DFT results

Calculations on Ti(OEt)4 adsorbed on α-cristobalite SiO2(101) with 4.9 single silanols per nm² (coverage 0.61 per nm², intact) with r2SCAN+rVV10 yield a deformation energy of the surface of 0.23 eV, a deformation energy of the adsorbate of 0.41 eV, an interaction energy of the deformed adsorbate and surface of -2.05 eV and a nonlocal dispersion term of the adsorption energy of -0.60 eV. With r2SCAN+rVV10, we obtain for iPrOH adsorbed on Si(111), with one H on each top Si atom (coverage 0.87 per nm², intact) a deformation energy of the surface of 0.01 eV, a deformation energy of the adsorbate of 0.00 eV, an interaction energy of the deformed adsorbate and surface of -0.27 eV and a nonlocal dispersion term of the adsorption energy of -0.20 eV. With r2SCAN+rVV10, we obtain for CF$_{3}$ on fluorinated α-Al$_{2}$O$_{3}$(0001), bridging F density 15.3 × 10¹⁴ cm⁻² (coverage 0.73 per nm², intact) a deformation energy of the surface of 0.00 eV, a deformation energy of the adsorbate of 0.00 eV, an interaction energy of the deformed adsorbate and surface of -0.21 eV, a nonlocal dispersion term of the adsorption energy of -0.14 eV, a zero-point energy change on adsorption of 0.02 eV and a highest harmonic wavenumber of the adsorbate of 1223 cm-1. Calculations on AlMe3 adsorbed on bare monoclinic HfO2(001) (coverage 0.95 per nm², intact) with r2SCAN+rVV10 (remark: the surface is metastable, as it has a lower form; at best metastable, as a reacted form is lower in r2SCAN+rVV10) yield a deformation energy of the surface of 0.64 eV, a deformation energy of the adsorbate of 1.14 eV, an interaction energy of the deformed adsorbate and surface of -4.20 eV and a nonlocal dispersion term of the adsorption energy of -0.42 eV.